Calculated properties

r2SCAN+rVV10 run on bare m-ZrO2(-111) with adsorbed HI, molecular adsorbate, areal density 0.75 nm⁻² (remark: at best metastable, as a reacted form is lower in r2SCAN+rVV10) finished: shortest interfacial I-Zr bond, adsorbate I to substrate Zr = 3.37 Å, maximum change in I–H bond length upon adsorption = 0.012 Å